Calculated properties

We ran DFT-HSE06 on trigonal tellurium(0001) (film 9.9 angstroms in thickness) and found that its work function φ is 4.49 eV. Measurements on Te (P3121) find a work function of 4.7 eV (contact potential). When Sn2SiGeO8 (P1) is calculated with mBJ (remark: doubtful), the hole conductivity effective mass (directional harmonic mean) is 3.711 m_e. We ran DFT-HSE06 on chalcopyrite cadmium tin arsenide(110) (film 6.5 angstroms in thickness) and found that its electron affinity is 4.58 eV. Measurements on CdSnAs2 (I-42d) find an electron affinity of 4.9 eV. When rock-salt lead(II) telluride(001) (Fm-3m) (film 16.1 angstroms in thickness) is calculated with PW91, the ionization energy is 4.55 eV. In experiments on PbTe (Fm-3m), the ionisation energy is 5 eV (sum of gap and electron affinity). We ran PET-OMAD-S (machine-learned potential) on HfMoZrTi2N5 (Cm) and found that its elastic Debye temperature θ_D is 566.4 K. We ran HSE06@PBE on theta-aluminium oxide(100) (film 17.2 angstroms in thickness) and found that its electron affinity is 2.10 eV. In experiments on Al2O3 (phase not stated), the electron affinity is 1.92 eV. We ran DFT-PBEsol on TiP-type HfAs(11-20) (film 9.4 angstroms in thickness) and found that its work function φ is 4.03 eV. When ZrN (zirconium mononitride) (P6_3/mmc) is calculated with DFT-PBE, the cell parameter a is 3.191 Å, the c-axis length is 5.496 Å, the D_calc is 7.210 g/cc, the mean nearest-neighbour (NN) spacing is 2.298 Å and the closest atom–atom distance is 2.298 Å. When ZrN (cubic, Fm-3m) is measured, the density is 7.3 g/cm³ (293 K). When Ag4Cu4Zn3Cd (Pmm2) is calculated with DFT-PBEsol, the volume is 15.5 Å³/atom. When Zr2CSn MAX phase(11-20) (film 8.4 angstroms in thickness) is calculated with DFT-r2SCAN, the mean density of states in a window of roughly ±0.2 eV centred on E_F is 0.468 states/eV per atom. When the (100) surface of Sr2MgWO6 (I4/m) (5.6 Å film) is calculated with DFT-PBEsol, the electron affinity is 2.22 eV. We ran vdW-DF2 on In3GaSe4 (P3m1) (remark: doubtful: the gap is so narrow that the bands may be inverted) and found that its CBM effective mass is 0.06 m_e.